DFT results

Crystal; Space group; Case; Functional; Result
NaSc7N7; P4/mmm; -; DFT-PBEsol; formation energy -1.8 eV per atom
CuKS4; C2/c, No. 15; -; DFT-HSE06; mean atomic volume 25 Å3/atom
V2La2BaO7; I4/mmm, No. 139; -; DFT-r2SCAN; "density ρ 6.56 g/cm^3; energy relative to competing phases -22 meV/atom; cohesive energy per atom 6.50 eV per atom"
Ir4Sr5As4Cl2F4; I4/mmm, No. 139; -; r²SCAN+rVV10; calculated bandgap 0.0 eV
MgLaCsTe3; Cmcm, No. 63; point defect Li_Mg; the study of a defect (r²SCAN, along one configuration coordinate); Huang-Rhys factor of the defect 46.3
Lu2(CN2)3; C2/m; -; DFT-r2SCAN; formation energy -0.9 eV per atom
Ni17Pr2; P63/mmc, No. 194; (0001)-oriented surface; RPBE; "C adsorption energy (RPBE) 1.59 eV; O adsorption energy (RPBE) -0.76 eV; difference in energy of adsorption (C minus O) at the GGA-RPBE level 2.36 eV"
Ag2Te2Se; R-3m; (111) surface; r²SCAN+rVV10; surface energy σ 0.4 J/m2
CaTc2Ge2; I4/mmm; -; DFT-r2SCAN; mean atomic volume 18 Å3/atom
Al6Be3Co2Th; P6/mmm, No. 191; -; DFT-r2SCAN; mean atomic volume 15 Å3/atom
GaIr4Sc5; P4/m, No. 83; (111)-oriented surface; DFT-r2SCAN; work function φ 3.5 eV
SnSi2O6; P-1, No. 2; -; r²SCAN+rVV10; "interlayer slip barrier per unit area 4.03 meV Å⁻²; sliding energy barrier (higher value if there are two interlayer gaps) 4.03 meV Å⁻²"